## ClF₃ adsorbed on unsupported graphene, molecular adsorbate, areal density 0.77 nm⁻²
r²SCAN+rVV10 results
nearest nonbonded approach of adsorbate Cl to surface C: 2.88 Å
maximum change in Cl–F bond length upon adsorption: 0.046 Å